Compound, Symmetry, Case, Functional, Remark, Principal ⁹¹Zr hyperfine value (smallest in size) [MHz], Principal ⁹¹Zr hyperfine value (middle in size) [MHz], Principal ⁹¹Zr hyperfine value (largest in size) [MHz]
ordered Hf₀.₅Zr₀.₅O₂, "Pc, #7", "Si-O pair (Si_Hf–Oᵢ), polar orthorhombic phase, Hf and Zr in alternate (001) planes, charge -1, spin 1/2, about C1 symmetry, nucleus: Zr with 8 O at 2.13 to 2.45 Å, 2.29 Å from the atom with the most spin", HSE06, this charge is never the stable one; the isotropic part is numerically unsure by about 3 MHz; the isotropic part lacks core polarization, 9.34, 9.97, 11.9
monoclinic ZrO2, P21/c, "Si on Zr's site next to Sr on Zr's site, charge -1, spin 1/2, about C1 symmetry, nucleus: Zr with 7 O at 2.08 to 2.27 Å, 2.27 Å from the atom with the most spin", HSE06, this charge is never the stable one; the isotropic part is numerically unsure by about 3 MHz; the isotropic part lacks core polarization, 9.88, 10.8, 11.4